Computed values

Within HSE06, the (11-20) surface of Nb3V4Sn2 in P-3m1 (6.7 Å film) (remark: doubtful: it includes the strain energy of another functional's geometry) is found to have a γ_surf of 2.11 J/m2.

Within optPBE-vdW, a (10-10) thin film of AgAu5 (~9 Å slab cut parallel to {11-20} of the hexagonal parent structure, with Ni occupying the outermost Au sites) is found to have an electronic DOS in a window of about ±0.2 eV centered on the Fermi energy of 1.128 states/eV per atom, a spin polarisation in the vicinity of the Fermi level of -56.70 % and a maximum local spin moment of 0.565 Bohr magnetons.

A neutral Nb vacancy defect (site 1 of 2) in Nb2ZrN3 in R32 (48-atom simulation cell, with respect to the elemental phases) was studied in r2SCAN, where its formation energy equals 3.40 eV.

Within MGGAC, FeTaAs in P-62m is found to have a computed band gap of 0.00 eV.

Within r²SCAN+D3(BJ)-ATM, a neutral N vacancy defect (site 3 of 4) in VHf5C2N4 in P3m1 (supercell of 48 atoms) (remark: doubtful: the cells may differ in a second way, such as a distortion that only some of them made, so their differences needn't come from the stated change) is found to have an electronic DOS in a window of about ±0.4 eV centered on the Fermi energy of 0.291 states/eV per atom.

Within HSE12, the TaRb3Se2Po2(110) surface in Fmm2 (d_slab = 21.2 Å) is found to have a computed band gap of 2.45 eV.

A neutral Pd-on-Hf antisite in HfPdSi in Pnma (24-atom cell, from the pure elements) was studied in AM05 (remark: doubtful: it includes the strain energy of another functional's geometry), where its formation energy equals 2.11 eV.

Within SOGGA11, Ru3CoMn2Ca3P6 in F222 (remark: doubtful: it includes the strain energy of another functional's geometry) is found to have an E_f of -0.90 eV per atom.